Relaxed structures from a DFT study of Zn on Al's site next to interstitial H in Al2O3 (R-3c)

They can include metastable forms and reference structures, such as a clean host or a free molecule. Learned potentials proposed many of the starting structures, and made any amorphous part.

A periodic cell (Al75HO114Zn, charge -1, net moment 1 μB), relaxed in HSE06:
191
Lattice="4.7596 10.9917 -4.3321 7.1393 -9.6178 -4.3321 -11.8989 -1.374 -4.3321" pbc="T T T"
Al -0.004 0.005 -11.071
Al -0.002 -2.744 -10.591
Al -2.387 1.376 -10.59
Al 2.379 1.379 -10.59
O -3.108 -2.863 -9.755
O -3.107 2.871 -9.758
O -3.105 5.393 -9.757
O -3.116 -5.379 -9.749
O -0.925 -4.11 -9.743
O 1.649 -2.845 -9.749
O -0.732 -1.259 -9.748
O 4.028 -1.257 -9.743
O -3.303 -0.004 -9.75
O 1.449 0.006 -9.743
O 6.214 0.004 -9.744
O -0.737 1.264 -9.748
O 4.027 1.264 -9.739
O 1.646 2.862 -9.744
O -0.923 4.121 -9.749
Al -4.761 -5.498 -8.91
Al -0.009 -5.49 -8.893
Al -2.379 -1.381 -8.909
Al 2.376 -1.367 -8.907
Al 7.137 -1.368 -8.908
Al -0.001 2.748 -8.907
Al -4.756 2.778 -8.906
Al 4.755 2.751 -8.901
Al -2.383 6.877 -8.91
Al -4.763 -8.244 -8.427
Al -2.384 -4.122 -8.422
Al 2.374 -4.117 -8.427
Al -4.754 -0.009 -8.431
Al -0.006 0.003 -8.425
Al 4.755 0.002 -8.426
Al 9.516 0.002 -8.425
Al -2.37 4.134 -8.424
Al 2.377 4.126 -8.425
Al -4.763 8.249 -8.423
O -6.398 -0.245 -7.653
O -3.847 -9.616 -7.578
O -6.414 -8.357 -7.582
O -1.659 -8.36 -7.566
O -4.033 -6.759 -7.58
O 0.713 -6.742 -7.557
O -6.219 -5.507 -7.586
O -1.47 -5.47 -7.55
O 3.295 -5.494 -7.581
O -4.036 -4.24 -7.582
O 0.728 -4.223 -7.577
O 5.473 -4.227 -7.585
O -6.421 -2.684 -7.58
O -1.643 -2.637 -7.582
O 3.101 -2.631 -7.582
O 7.865 -2.629 -7.586
O -3.817 -1.416 -7.606
O 0.917 -1.369 -7.581
O 5.676 -1.376 -7.588
O 10.436 -1.371 -7.582
O -1.656 -0.11 -7.58
O 3.102 -0.108 -7.581
O 7.867 -0.11 -7.59
O -4.003 1.521 -7.612
O 0.723 1.486 -7.59
O 5.482 1.488 -7.58
O 10.243 1.487 -7.58
O 8.056 2.749 -7.579
O -1.452 2.753 -7.585
O 3.299 2.753 -7.58
O -6.128 2.873 -7.617
O -3.99 4.047 -7.579
O 0.724 4.018 -7.587
O 5.485 4.012 -7.578
O -6.411 5.632 -7.586
O -1.646 5.619 -7.584
O 3.107 5.611 -7.578
O -3.839 6.877 -7.582
O 0.922 6.874 -7.58
O -6.418 8.141 -7.582
O -1.656 8.134 -7.574
O -4.049 9.718 -7.554
Zn -7.148 1.385 -6.9
Al -7.143 -6.871 -6.741
Al -2.376 -6.871 -6.743
Al 2.366 -6.87 -6.744
Al -4.777 -2.76 -6.74
Al 9.518 -2.753 -6.736
Al 0 -2.747 -6.738
Al 4.752 -2.745 -6.741
Al -2.378 1.385 -6.734
Al 2.371 1.383 -6.739
Al 7.132 1.369 -6.74
Al -4.758 5.502 -6.742
Al -0.002 5.501 -6.739
Al 4.763 5.5 -6.737
Al -2.383 9.631 -6.745
H -4.818 0.061 -6.481
Al 2.373 -9.611 -6.256
Al -4.759 -5.501 -6.26
Al -0.005 -5.496 -6.256
Al 4.752 -5.496 -6.26
Al -7.156 -1.353 -6.257
Al -2.378 -1.379 -6.26
Al 2.373 -1.369 -6.261
Al 7.14 -1.382 -6.267
Al -4.781 2.761 -6.252
Al -0.009 2.756 -6.265
Al -2.383 6.879 -6.26
Al 2.378 6.871 -6.258
Al 7.141 6.881 -6.266
Al -9.504 2.737 -6.25
Al 4.755 2.75 -6.248
O 4.027 -9.731 -5.409
O 1.648 -8.128 -5.405
O 6.4 -8.131 -5.415
O -0.929 -6.866 -5.404
O 3.832 -6.865 -5.41
O -3.113 -5.607 -5.41
O 1.646 -5.603 -5.41
O 6.399 -5.607 -5.412
O -5.487 -4.024 -5.411
O -0.729 -4.006 -5.408
O 4.023 -4.01 -5.417
O -8.073 -2.752 -5.417
O 6.212 -2.754 -5.425
O -3.304 -2.75 -5.417
O 1.455 -2.743 -5.417
O -10.261 -1.486 -5.41
O -5.51 -1.525 -5.387
O -0.729 -1.486 -5.416
O 4.024 -1.491 -5.423
O -3.066 0.106 -5.384
O 1.639 0.112 -5.418
O 6.416 0.097 -5.448
O -10.459 1.373 -5.41
O -0.92 1.383 -5.416
O 3.824 1.373 -5.418
O -3.105 2.641 -5.417
O 1.629 2.639 -5.445
O 6.408 2.638 -5.41
O -0.739 4.243 -5.424
O 4.029 4.238 -5.408
O -5.489 4.261 -5.41
O -3.303 5.51 -5.41
O 1.451 5.501 -5.418
O 6.221 5.517 -5.445
O -0.732 6.765 -5.416
O 4.028 6.766 -5.416
O 1.649 8.356 -5.417
O 6.405 8.36 -5.418
O 3.832 9.621 -5.414
O -7.882 0.054 -5.341
O -5.629 1.45 -5.298
O -7.927 2.687 -5.335
Al 4.754 -8.241 -4.573
Al -2.383 -4.12 -4.573
Al 2.372 -4.12 -4.575
Al -9.52 -0.001 -4.565
Al -4.763 0.011 -4.559
Al -0.011 0.003 -4.572
Al 4.762 -0.019 -4.584
Al -2.387 4.126 -4.577
Al 2.355 4.118 -4.568
Al 4.758 8.253 -4.572
Al -7.15 1.385 -4.159
Al 2.376 -6.867 -4.093
Al 4.755 -2.762 -4.092
Al -4.765 -2.748 -4.09
Al -0.005 -2.745 -4.092
Al -2.38 1.379 -4.083
Al 2.358 1.37 -4.095
Al -0.016 5.507 -4.092
Al 4.759 5.516 -4.094
O 3.108 -5.38 -3.256
O 0.916 -4.116 -3.257
O 3.099 -2.86 -3.254
O 3.282 -0.004 -3.252
O 0.705 1.258 -3.252
O 2.952 2.879 -3.287
O -1.655 -2.856 -3.249
O -4.032 -1.264 -3.246
O 0.722 -1.262 -3.249
O -6.213 0.007 -3.235
O -1.46 -0.001 -3.243
O -4.01 1.26 -3.215
O -1.656 2.867 -3.248
O 0.877 4.154 -3.247
O 3.108 5.391 -3.249
Al -2.385 -1.371 -2.406
Al 2.374 -1.369 -2.405
Al 0 2.76 -2.41
Al -0.007 0.006 -1.926

A periodic cell (Al75HO114Zn), relaxed in HSE06:
191
Lattice="4.7596 10.9917 -4.3321 7.1393 -9.6178 -4.3321 -11.8989 -1.374 -4.3321" pbc="T T T"
Al -0.006 -0.002 -11.071
Al -0.009 -2.749 -10.587
Al -2.384 1.37 -10.587
Al 2.375 1.369 -10.584
O -3.115 -5.39 -9.75
O -0.92 -4.143 -9.772
O -3.108 -2.87 -9.776
O -0.731 -1.258 -9.766
O -3.319 -0.002 -9.776
O 6.213 0.002 -9.751
O -0.719 1.275 -9.773
O 1.641 -2.857 -9.739
O 4.026 -1.261 -9.744
O 1.454 -0.006 -9.737
O 4.025 1.261 -9.744
O -3.111 2.858 -9.747
O 1.651 2.855 -9.744
O -0.926 4.121 -9.748
O -3.114 5.379 -9.743
Al -4.765 -5.497 -8.904
Al -0.002 -5.502 -8.913
Al -2.389 -1.375 -8.9
Al 2.375 -1.376 -8.901
Al 7.134 -1.373 -8.908
Al -4.761 2.746 -8.9
Al -0.005 2.747 -8.908
Al 4.754 2.746 -8.902
Al -2.389 6.867 -8.904
Al -4.784 0.005 -8.452
Al -4.761 -8.247 -8.416
Al -2.385 -4.131 -8.442
Al 2.382 -4.126 -8.43
Al -0.014 0.007 -8.432
Al 4.751 -0.001 -8.423
Al 9.517 0 -8.409
Al -2.382 4.122 -8.42
Al 2.374 4.119 -8.423
Al -4.761 8.247 -8.415
O -1.612 -2.675 -7.661
O -3.943 -1.42 -7.712
O -1.66 -0.044 -7.669
O -3.835 -9.622 -7.58
O -6.415 -8.357 -7.584
O -1.654 -8.357 -7.577
O -4.036 -6.764 -7.579
O 0.723 -6.76 -7.577
O -6.224 -5.503 -7.587
O -1.46 -5.501 -7.58
O 3.3 -5.49 -7.575
O 0.736 -4.255 -7.587
O -4.039 -4.249 -7.589
O 5.484 -4.23 -7.582
O -6.432 -2.641 -7.583
O 3.091 -2.635 -7.577
O 7.862 -2.636 -7.59
O 5.672 -1.377 -7.589
O 10.441 -1.377 -7.589
O -6.426 -0.107 -7.588
O 3.093 -0.116 -7.577
O 7.86 -0.115 -7.594
O -4.044 1.488 -7.587
O 0.728 1.489 -7.582
O 5.478 1.488 -7.588
O 10.245 1.487 -7.587
O 8.056 2.748 -7.587
O -6.222 2.752 -7.578
O -1.457 2.757 -7.579
O 3.297 2.75 -7.578
O -4.035 4.014 -7.584
O 0.728 4.013 -7.578
O 5.483 4.009 -7.578
O -6.412 5.609 -7.585
O -1.657 5.608 -7.576
O 3.112 5.62 -7.586
O -3.841 6.872 -7.578
O 0.928 6.865 -7.558
O -6.412 8.131 -7.582
O -1.653 8.133 -7.581
O -4.031 9.729 -7.574
O 0.884 -1.375 -7.539
Al -4.773 -2.762 -6.753
Al -0.025 -2.803 -6.791
Al 7.133 1.371 -6.75
Al -7.138 -6.876 -6.737
Al -2.387 -6.874 -6.738
Al 2.374 -6.862 -6.731
Al 4.753 -2.744 -6.74
Al 9.513 -2.747 -6.745
Al -7.138 1.378 -6.734
Al -2.384 1.371 -6.746
Al 2.372 1.377 -6.739
Al -4.763 5.496 -6.74
Al -0.006 5.496 -6.734
Al 4.755 5.48 -6.723
Al -2.38 9.618 -6.738
Al 2.373 -9.608 -6.256
Al -4.767 -5.496 -6.257
Al -0.006 -5.507 -6.26
Al 4.758 -5.498 -6.26
Al -7.135 -1.369 -6.259
Al 2.365 -1.378 -6.252
Al 7.134 -1.372 -6.259
Zn -2.537 -1.342 -6.304
Al -9.523 2.749 -6.255
Al -4.756 2.749 -6.255
Al 4.755 2.745 -6.259
Al -0.005 2.755 -6.262
Al -2.382 6.874 -6.258
Al 2.369 6.863 -6.254
Al 7.144 6.861 -6.245
O 6.374 0.118 -5.457
O 4.027 -9.728 -5.411
O 1.642 -8.129 -5.407
O 6.41 -8.133 -5.412
O -0.926 -6.869 -5.41
O 3.833 -6.865 -5.411
O -3.112 -5.625 -5.413
O 1.645 -5.607 -5.411
O 6.407 -5.608 -5.415
O -5.525 -4.027 -5.422
O -0.725 -3.987 -5.421
O 4.032 -4.012 -5.418
O -3.373 -2.848 -5.385
O 1.448 -2.757 -5.402
O -8.065 -2.744 -5.412
O 6.209 -2.746 -5.417
O -10.245 -1.484 -5.4
O -5.485 -1.48 -5.423
O 4.016 -1.491 -5.416
O -7.871 0.112 -5.412
O 1.649 0.116 -5.403
O -3.16 0.242 -5.374
O -10.444 1.375 -5.41
O -5.698 1.387 -5.41
O -0.915 1.387 -5.407
O 3.83 1.374 -5.416
O -7.877 2.635 -5.413
O 1.649 2.637 -5.41
O 6.401 2.641 -5.42
O -3.106 2.683 -5.419
O -5.489 4.236 -5.417
O -0.727 4.241 -5.412
O 4.025 4.234 -5.416
O -3.308 5.509 -5.412
O 1.457 5.494 -5.411
O 6.212 5.492 -5.409
O -0.732 6.76 -5.416
O 4.027 6.763 -5.426
O 1.654 8.357 -5.421
O 6.412 8.351 -5.411
O 3.834 9.618 -5.408
O -0.697 -1.437 -5.276
Al 4.755 -8.239 -4.569
Al -2.387 -4.14 -4.579
Al 2.404 -4.141 -4.573
H -1.437 -1.571 -4.648
Al -9.518 0.003 -4.565
Al -4.774 0.014 -4.566
Al 4.755 -0.007 -4.577
Al -2.379 4.138 -4.575
Al 2.375 4.125 -4.569
Al 4.76 8.241 -4.567
Al 0.05 0.105 -4.509
Al 2.374 -6.876 -4.087
Al -4.76 -2.759 -4.097
Al 4.756 -2.751 -4.091
Al -7.146 1.377 -4.089
Al -2.407 1.398 -4.092
Al 2.408 1.389 -4.086
Al -0.002 5.498 -4.09
Al 4.758 5.495 -4.084
Al 0.101 -2.794 -4.039
O -1.627 -2.815 -3.286
O -4.027 -1.257 -3.252
O 3.103 5.384 -3.255
O 3.111 -5.391 -3.249
O 0.942 -4.154 -3.23
O 3.104 -2.867 -3.248
O 0.749 -1.257 -3.218
O -6.222 0.002 -3.247
O -1.454 0.008 -3.245
O 3.3 0.003 -3.245
O -4.044 1.278 -3.221
O 0.749 1.278 -3.229
O -1.651 2.865 -3.244
O 3.111 2.868 -3.246
O 0.919 4.123 -3.246
Al -2.394 -1.36 -2.372
Al 2.397 -1.372 -2.39
Al -0.004 2.759 -2.394
Al 0.006 -0.006 -1.892

A periodic cell (Al75HO114Zn, charge -1, net moment 1 μB), relaxed in HSE06:
191
Lattice="4.7596 10.9917 -4.3321 7.1393 -9.6178 -4.3321 -11.8989 -1.374 -4.3321" pbc="T T T"
Al -0.003 -0.001 -11.071
Al -0.007 -2.744 -10.585
Al -2.38 1.365 -10.585
Al 2.379 1.372 -10.59
O -3.11 -5.39 -9.751
O -0.916 -4.142 -9.775
O -3.103 -2.866 -9.763
O -0.726 -1.255 -9.763
O -3.31 -0.002 -9.763
O 1.463 0.001 -9.751
O -0.714 1.278 -9.775
O 1.649 -2.858 -9.748
O 4.029 -1.259 -9.748
O 6.211 0.003 -9.742
O 4.03 1.264 -9.747
O -3.109 2.857 -9.748
O 1.653 2.851 -9.745
O -0.926 4.12 -9.746
O -3.12 5.373 -9.743
Al -4.757 -5.497 -8.901
Al 0 -5.492 -8.906
Al 2.38 -1.372 -8.901
Al 7.138 -1.373 -8.903
Al -4.761 2.747 -8.901
Al -0.003 2.746 -8.906
Al 4.757 2.748 -8.903
Al -2.399 6.861 -8.904
Al -2.38 -1.374 -8.84
Al -4.76 -8.246 -8.422
Al -2.377 -4.123 -8.433
Al 2.378 -4.118 -8.419
Al -4.762 -0.002 -8.433
Al 0 0.003 -8.433
Al 4.761 0.001 -8.422
Al 9.519 0 -8.424
Al -2.383 4.118 -8.419
Al 2.375 4.109 -8.423
Al -4.763 8.248 -8.421
O -1.601 -2.679 -7.66
O -3.899 -1.396 -7.66
O -1.639 -0.047 -7.66
O -3.833 -9.62 -7.585
O -6.413 -8.356 -7.584
O -1.655 -8.355 -7.58
O -4.033 -6.766 -7.579
O 0.726 -6.754 -7.578
O -6.221 -5.505 -7.585
O -1.46 -5.503 -7.584
O 3.302 -5.485 -7.57
O -4.038 -4.251 -7.592
O 0.732 -4.237 -7.58
O 5.493 -4.23 -7.58
O -6.414 -2.638 -7.58
O 3.119 -2.635 -7.585
O 7.869 -2.637 -7.584
O 0.941 -1.371 -7.592
O 5.684 -1.376 -7.584
O 10.443 -1.375 -7.589
O -6.416 -0.106 -7.584
O 3.117 -0.11 -7.579
O 7.867 -0.113 -7.589
O -4.042 1.5 -7.592
O 0.736 1.487 -7.584
O 5.489 1.49 -7.585
O 10.248 1.487 -7.589
O 3.303 2.744 -7.58
O 8.06 2.747 -7.584
O -6.222 2.754 -7.579
O -1.456 2.752 -7.58
O -4.037 4.018 -7.585
O 0.727 4.005 -7.578
O 5.486 4.011 -7.579
O -6.41 5.61 -7.584
O -1.66 5.602 -7.57
O 3.106 5.591 -7.579
O -3.843 6.872 -7.58
O 0.916 6.851 -7.551
O -6.41 8.133 -7.584
O -1.66 8.128 -7.577
O -4.029 9.731 -7.579
Al -4.741 -2.742 -6.751
Al -0.014 -2.735 -6.751
Al -2.384 1.355 -6.751
Al -7.139 -6.875 -6.735
Al -2.384 -6.87 -6.736
Al 2.375 -6.861 -6.73
Al 4.764 -2.745 -6.735
Al 9.52 -2.744 -6.738
Al -7.137 1.378 -6.736
Al 2.383 1.37 -6.736
Al 7.142 1.371 -6.738
Al -4.764 5.498 -6.735
Al -0.006 5.487 -6.73
Al 4.758 5.495 -6.737
Al -2.379 9.619 -6.737
Al 2.377 -9.611 -6.252
Al -4.768 -5.49 -6.253
Al -0.003 -5.489 -6.259
Al 4.764 -5.497 -6.257
Al -7.131 -1.375 -6.259
Al 2.379 -1.384 -6.253
Al 7.147 -1.37 -6.253
Al -9.52 2.75 -6.258
Al -0.004 2.741 -6.259
Al 4.762 2.748 -6.258
Al -4.75 2.752 -6.253
Al -2.38 6.874 -6.257
Al 2.376 6.864 -6.252
Al 7.136 6.867 -6.257
Zn -2.38 -1.374 -6.136
O 4.031 -9.73 -5.414
O 1.646 -8.131 -5.406
O 6.417 -8.129 -5.41
O -0.922 -6.872 -5.415
O 3.839 -6.867 -5.41
O -3.114 -5.635 -5.41
O 1.651 -5.614 -5.411
O 6.415 -5.608 -5.415
O -5.545 -4.037 -5.418
O -0.731 -4.012 -5.414
O 4.046 -4.015 -5.411
O -3.407 -2.906 -5.398
O 1.509 -2.784 -5.418
O -8.067 -2.744 -5.411
O 6.22 -2.747 -5.416
O -10.244 -1.482 -5.406
O -5.489 -1.483 -5.414
O -0.539 -1.497 -5.398
O 4.034 -1.489 -5.414
O -7.87 0.112 -5.415
O 1.678 0.121 -5.41
O 6.39 0.116 -5.443
O -3.193 0.282 -5.398
O -10.439 1.374 -5.415
O -5.703 1.392 -5.41
O -0.919 1.373 -5.414
O 3.844 1.379 -5.413
O -7.876 2.639 -5.413
O 1.653 2.638 -5.415
O 6.407 2.641 -5.418
O -3.103 2.699 -5.418
O -5.487 4.238 -5.414
O -0.723 4.237 -5.411
O 4.03 4.231 -5.415
O -3.305 5.511 -5.411
O 1.459 5.491 -5.406
O 6.215 5.493 -5.415
O -0.732 6.758 -5.41
O 4.031 6.751 -5.41
O 1.651 8.355 -5.414
O 6.413 8.353 -5.41
O 3.837 9.618 -5.414
Al 4.761 -8.243 -4.571
Al -2.382 -4.15 -4.567
Al 2.398 -4.134 -4.572
Al -9.518 0.002 -4.571
Al -4.783 0.016 -4.567
Al 0.026 0.012 -4.567
Al 4.763 -0.002 -4.574
Al -2.378 4.143 -4.572
Al 2.381 4.12 -4.571
Al 4.76 8.242 -4.571
H -2.38 -1.374 -4.366
Al 2.378 -6.875 -4.089
Al -4.773 -2.778 -4.099
Al 0.033 -2.744 -4.099
Al 4.764 -2.749 -4.087
Al -7.148 1.384 -4.091
Al -2.399 1.401 -4.099
Al 2.393 1.376 -4.091
Al 0.005 5.497 -4.089
Al 4.758 5.497 -4.089
O 3.105 5.382 -3.253
O 3.11 -5.39 -3.248
O 0.931 -4.128 -3.245
O -1.625 -2.894 -3.224
O 3.118 -2.865 -3.238
O -4.073 -1.267 -3.224
O 0.748 -1.259 -3.219
O -6.23 0.01 -3.247
O -1.44 0.039 -3.224
O 3.307 0 -3.246
O -4.043 1.277 -3.219
O 0.745 1.269 -3.246
O -1.65 2.87 -3.245
O 3.111 2.862 -3.248
O 0.923 4.12 -3.247
Al -2.38 -1.374 -2.409
Al 2.39 -1.375 -2.398
Al 0.001 2.747 -2.405
Al 0.008 -0.001 -1.92
